First-principles data

1. Ca₂InTeO₆ in P2₁/c, no. 14: r²SCAN minimum plasma energy over polarizations 1.89 eV, principal plasma energy ratio ħω_p,mid/ħω_p,max 0.75, solar absorptivity of a planar surface 79 %, daylight transmittance at a film thickness of 10 nm 79 %, Q_LSP (−ε′/ε″) at 633 nm 0.00, power reflection coefficient at 633 nm 16 %
2. K₂YScO₄ in R-3m, no. 166: an optimally tuned hybrid (PBE-based, with a spin-orbit correction) calculated lowest direct band gap minus fundamental band gap from the optimally tuned hybrid 0.38 eV
3. SnBi₄Sb₄Se in I4, no. 79: r2SCAN+rVV10 rigidity modulus 15 GPa, elastic modulus (E) 41 GPa
4. hafnium carbodiimide (Hf(CN₂)₂) in C2/c, no. 15: r²SCAN high-frequency dielectric constant ε∞ (r2SCAN) 4.22
5. SrAl₂O(BO₃)₂ in P6₃22, no. 182: r²SCAN rigidity modulus 23.1 GPa, elastic modulus (E) 64.4 GPa
6. CaLaY₂ in R-3m, no. 166: r²SCAN (remark: the magnetic order is undecided) largest atomic magnetic moment 0.14 μB, volume magnetization μ0M 0.04 T, abs(P(EF)) 24 %
7. ordered IrSb₂.₂₅As₀.₇₅ in R3, no. 146: r²SCAN magnetic moment per atom 0.0 Bohr magnetons per atom
8. Pb₈S₁₁ in C2, no. 5: optB86b-vdW enthalpy of formation -0.5 eV/atom
9. Cu₃GeS₄ in P-43m, no. 215, (211)-oriented surface: r2SCAN+rVV10 specific surface energy 0.5 J/m2
10. ZnPtO2 in P-4m2, (101) surface: r²SCAN specific surface energy 1.2 J/m2
11. ZrTi2N4 in Fd-3m: r2SCANh enthalpy of formation -1.7 eV/atom
12. HgZn4Te5 in P21, (100) surface: r2SCAN+rVV10 specific surface energy 0.3 J/m2
13. calcium peroxide (CaO₂) in C2/c, no. 15: r2SCAN+rVV10 magnetic moment per atom 0.0 Bohr magnetons per atom
14. MgSnVO₃F₃ in Pca2₁, no. 29: r²SCAN enthalpy of formation -2.9 eV/atom
15. CsInO₂ in P4₁2₁2, no. 92: r2SCAN+rVV10 magnetic moment per atom 0.0 Bohr magnetons per atom
16. Ca₄Tm₉H₄O₈F₁₅ in P2₁/m, no. 11: HSE (remark: 4f levels left out) calculated minimum direct band gap 5.29 eV, calculated band gap in the presence of spin-orbit coupling 4.90 eV
17. Cs₈Cd₉Te₁₅ in Cm, no. 8, gap: HSE06, wavelength: 589, thickness: 500: r2SCAN with spin-orbit coupling, by independent particles and with the shift to HSE06's gap spread of the absorption onset energy E_onset between polarisations (with SOC) 1.07 eV, maximum theoretical photovoltaic efficiency of a 500 nm thick absorber layer including spin-orbit coupling 22.9 %, electronic part of the relative permittivity at the IPA level with spin-orbit effects 6.01
18. TlYO₂ in R-3m, no. 166, temperature: 300, carriers: electrons, doping: 19: r²SCAN ε∞ used in AMSET 6.1
19. LiBa₄Ge₂ON₅ in P-1, no. 2, (1-11)-oriented surface: r²SCAN specific surface energy 0.6 J/m2
20. Pt9AuAs2Se6 in P1: GGA-PBEsol V/N 18 Å³/atom
21. AgCuHgSiTe4 in I-4: r2SCAN+rVV10 magnetic moment per atom 0.0 Bohr magnetons per atom
22. HgTaO₃ in P-4n2, no. 118: HSE calculated minimum direct band gap 4.49 eV
23. NaCu₂O₃ in Pmmn, no. 59: r²SCAN magnetic moment per atom 0.0 Bohr magnetons per atom
24. OsIr2Al2Ge5 in I4/mmm, (211) surface: r²SCAN specific surface energy 1.3 J/m2